DFT results

| compound | functional | remark | 0 K thermochemical limit for the reaction [eV] |
|---|---|---|---|
| the gas-phase dissociative electron attachment e⁻ + Se(OH)(OEt) → Se(OH) + OEt⁻ | PBE0-D3(BJ)//ωB97X-D3(BJ) | not checked against measurements | 0.82 |
| the gas-phase dissociative ionization e⁻ + BCl(OEt) → BCl⁺ + OEt + 2 e⁻ | PBE0-D3(BJ)//ωB97X-D3(BJ) | not checked against measurements; a structure keeps a stray imaginary mode | 13.97 |